First-principles data

When an O atom (bonded to 3 Ga; 3.15 Å from the defect) at interstitial H (charge +1; as a hydroxyl; nearest metals Zn at 2.3 Å, Zn at 2.4 Å, Ga at 2.5 Å, Ga at 2.8 Å and In at 3.2 Å) in amorphous InGaZnO4 (cooled at 270 K/ps) is calculated with HSE06 on r2SCAN geometries (remark: such values missed their lab check; a learned potential made the glass), the ¹⁷O NMR quadrupolar coupling parameter C_Q is 6.34 MHz.